First-principles data

bare Rh(111) slab, surface Rh atom (bonded to 9 Rh, and to Cl of the adsorbate; level with the adsorbate-free surface's top heavy atom; one of 3 alike) beside reacted ClF3 (split into Cl (on Rh) and 3 × F (on Rh)), coverage 1.01 × 10¹⁴ cm⁻² by RPBE ΔSCF on r2SCAN+rVV10 geometries (remark: its lab check passed, but had no case like this; other products may be lower) → Rh 3d5/2 XPS peak position on a Fermi-referenced binding-energy scale calibrated with one measured line 306.85 eV, ΔBE(Rh 3d5/2) vs. the substrate peak -0.37 eV